compound; symmetry; case; functional; net spin on all the Hf atoms [electrons]; net spin on all the Mg atoms [electrons]; net spin on all the N atoms [electrons]; net spin on all the O atoms [electrons]
monoclinic HfO2; P21/c; Mg on Hf's site next to N on O's site, charge 0, spin 1/2, on the O site with 3 Hf at a mean 2.08 Å, about C1 symmetry; r²SCAN on HSE06 geometries; 0.00; 0.01; 0.70; 0.29